Simulation summary

Task: estimate the DFT-PBE result for SrCaHfGeO6 (F-43m).
Answer: orientationally averaged effective hole mass (harmonic average) 1.209 m_e

Q: What does revPBE give for VSnH(11-20) (P-6m2) (6.5 Å film)?
A: The work function Φ is 3.78 eV.